Computed values

compound & case & theory & remark & result \\
\hline
α-cristobalite SiO$_{2}$(101) with single silanols (one OH per surface Si) at 4.9 per nm² & reaction O-H* + SiMe3(NMe2) → O-SiMe2(NMe2)* + CH4 (first ligand exchange), 1.63 nm² cell & r2SCAN+rVV10 & - & zero-point correction to E$_{a}$ from the adsorbed state -0.02 eV; zero-point vibrational contribution to the energy of the activated complex, relative to the separated reactants -0.01 eV; ZPE correction to the adsorption energy of the unreacted adsorbed state 0.01 eV; ZPE correction to the reaction energy, separated reactants → separated products -0.03 eV \\
Si(100)-(2×1) slab fully H-capped at the dimers, one H per dimer atom & etch step H2O2(g) → H2O (near the surface, with no covalent bond to it) + O (on its neighbour Si and the site's own Si), with the surface's Si-Si (the named bond) parted (the first reaction of H2O2 near the Si-Si back bond of (*Si)2SiF2; once the site has reacted with 1 HF), 1.18 nm² cell & r2SCAN+rVV10 & - & zero-point vibrational energy correction to the barrier from the adsorbed state -0.05 eV; zero-point contribution to the energy of the transition state above the separated reactants -0.01 eV; ZPE correction to the adsorption energy before reaction 0.04 eV; zero-point contribution to the reaction energy, referenced to the separated reactants and taken to the product 0.04 eV \\
Ge(100)-(2×1), with one H on each dimer atom & etch step (*Ge)2(*GeH)GeH + H2O(g) + NH3(g) → (*Ge)2(*GeH)Ge(OH) + H2(g) + NH3(g) (H2O replacing H, with NH3 as the proton's relay), 1.28 nm² cell & r2SCAN+rVV10 & - & ZPE(TS) − ZPE(adsorbed reactant) -0.06 eV; zero-point energy difference, transition state minus isolated reactants 0.06 eV; ZPVE correction to ΔE$_{coads}$ of the two molecules in the pre-reaction state 0.12 eV; ZPE correction to the reaction energy (separated reactants → separated products) -0.15 eV \\
(10$\bar{1}$0) face of beta-Si$_{3}$N$_{4}$ carrying 4.5 NH$_{2}$ and 4.5 NH groups per square nanometer & etch step (*N)3Si(NH2) + HF(g) → (*N)3SiF + NH3(g) (HF replacing NH2, with a neighbouring group of the surface as the proton's relay), 1.32 nm² cell & r2SCAN+rVV10 & the saddle covers only part of the step & ZPE(TS) − ZPE(adsorbed reactant) 0.07 eV; zero-point energy difference, transition state minus isolated reactants 0.13 eV \\
H-passivated Si(001)-(2×1) with −1.5% biaxial in-plane strain & reaction Ge (second layer) + Si (top layer) → Ge (top layer) + Si (second layer) (direct exchange between the top two layers; the two bonded atoms swap places directly, with no adatom or vacancy to help), 2.29 nm² cell & r2SCAN+rVV10 & a structure isn't fully relaxed & zero-point energy correction to the activation energy -0.08 eV \\
hydroxylated ($\bar{1}$11) surface of monoclinic HfO$_{2}$, bearing 2.3 terminal and 2.3 bridging OH groups per square nanometre & reaction O-H* + Si2Cl6 → O-Si(SiCl3)Cl2* + HCl (first ligand exchange; SiCl3 = trichlorosilyl), 1.31 nm² cell & r2SCAN+rVV10 & the saddle may be that of another motion & zero-point correction to the activation barrier (from an intermediate) -0.11 eV; zero-point vibrational contribution to the energy of the activated complex, relative to the separated reactants 0.04 eV \\